First-principles data

* PdCo₂La₆ (space group P-31m, #162), P-31m order with 33% unlike pairs: hybrid DFT (HSE06) theoretical band gap 0.00 eV
* Al₂BiLaO₆ (space group P-3m1, #164): GW (G₀W₀@r²SCAN) theoretical band gap 3.46 eV
* MnSrGe (space group P4/nmm, #129): PBEsol+DMFT theoretical band gap 0.00 eV
* antifluorite Mg₂Ge (space group Fm-3m, #225), +2% biaxial strain in the (111) plane: hybrid DFT (HSE06) theoretical band gap 0.42 eV; vs experiment: unstrained Mg2Ge (Fm-3m): band gap = 0.55 eV (polycrystal, thermal gap, extrapolated to 0 K)
* Ag9Cu (space group P4/m): r²SCAN+D4 theoretical band gap 0.00 eV
* CrSn2 (space group I4/mcm): BEEF-vdW theoretical band gap 0.00 eV
* Bi₂UO₆ (space group P-3m1, #164), +1% biaxial strain in the (0001) plane: hybrid DFT (HSE06) theoretical band gap 2.71 eV
* Zn₂SrO₃ (space group Immm, #71): HLE16 theoretical band gap 3.11 eV
* Co₄V₃ZrGe₄ (space group Pm, #6): hybrid DFT (HSE06) theoretical band gap 0.00 eV
* FeIrLuB₂ (space group I-4m2, #119): r²SCAN+rVV10 theoretical band gap 0.00 eV
* CdAs2 (space group I4122), +1.6% biaxial strain in the (100) plane: HSEsol theoretical band gap 0.70 eV; vs experiment: unstrained CdAs2 (I4122): band gap = 1.0 eV (approximate value, crystalline)
* Al₄Ni₂CoZr (space group P4/mmm, #123), on the lattice of TiCoNi2Al4: hybrid DFT (HSE06) theoretical band gap 0.00 eV
* BeO₂ (space group Pa-3, #205): DFT (LDA) theoretical band gap 4.22 eV
* Cu₂PtY₃Mg₃ (space group P-62m, #189), at 2 GPa: DFT-PBEsol theoretical band gap 0.00 eV
* BiKSSe (space group P2/m, #10): hybrid DFT (HSE06) theoretical band gap 1.89 eV
* CaBa₂S₃ (space group P-3m1, #164): r²SCAN50 theoretical band gap 5.47 eV
* Nb6CoRh (space group Pm-3): DFT-PBEsol theoretical band gap 0.00 eV
* InAu₆Sr₂ (space group Fm-3m, #225), at 1.5 GPa: SCAN theoretical band gap 0.00 eV
* CrV₃C₄ (space group P4/mmm, #123): DFT (LDA) theoretical band gap 0.00 eV
* ZrMn2Zn3 (space group P4/mmm), -3% biaxial strain in the (001) plane: PBEsol+DMFT theoretical band gap 0.00 eV
* C₅H₁₀N₁₀O₂ (space group P-1, #2), at 1 GPa: HSE06+D3 theoretical band gap 4.63 eV
* CTe₂ (space group Pbcn, #60), -1.6% biaxial strain in the (001) plane: HSE06+D3 theoretical band gap 1.43 eV
* Pd₂Nb₂GeSi (space group Pmc2₁, #26): hybrid DFT (HSE06) theoretical band gap 0.00 eV
* Pd₂Co₃ (space group R-3m, #166), spins ferromagnetic: hybrid DFT (HSE06) theoretical band gap 0.00 eV
* AgMg₂O₆I (space group R3, #146): HSE03 theoretical band gap 1.93 eV
* Au6Al (space group R-3), at 20 GPa: PBEsol+SOC theoretical band gap 0.00 eV
* CuRu₉Fe₂ (space group P4/mmm, #123): DFT (r2SCAN) (remark: doubtful) theoretical band gap 0.00 eV
* InAuS₂ (space group P4₂/m, #84), -0.5% biaxial strain in the (001) plane: hybrid DFT (HSE06) theoretical band gap 3.75 eV
* epsilon-Ag3Sn (space group Pmmn), -1% biaxial strain in the (100) plane: hybrid DFT (HSE06) theoretical band gap 0.00 eV; vs experiment: unstrained Ag3Sn (Pmmn): band gap = 0 eV (a metal, no gap)
* C₂MgN₂Se₂ (space group P2₁/c, #14), at 4.5 GPa: rVV10 theoretical band gap 2.54 eV
* GaNiPdMn (space group I-4m2, #119), +1% biaxial strain in the (001) plane: SCAN theoretical band gap 0.00 eV
* Ca₄SbBr₅ (space group C2/m, #12), +3% uniaxial strain along [010], other dimensions held: HISS theoretical band gap 2.66 eV